DFT results

cobalt monoaluminide (Pm-3m), interstitial oxygen (O_i) diffusion, O2 atmosphere at 1 bar, treated as a dilute solid solution with no compound precipitation
functional: r²SCAN + harmonic transition-state theory
remark: not checked against measurements; run without spin, though r2SCAN would give the crystal moments; the barrier differs much at the rougher settings that chose the path
common logarithm of the permeability coefficient in atoms per metre per second at 100 °C: 9.3
common logarithm of the permeability coefficient in atoms per metre per second at 400 °C: 13.0
common logarithm of the permeability coefficient in atoms per metre per second at 800 °C: 14.8